Calculated properties

| crystal | space group | case | theory | surface energy [J/m²] |
|---|---|---|---|---|
| BaSrCuGe | R3m | (11-20) surface, 4.3 Å film | PET-OMAD-S (machine-learned potential) | 0.57 |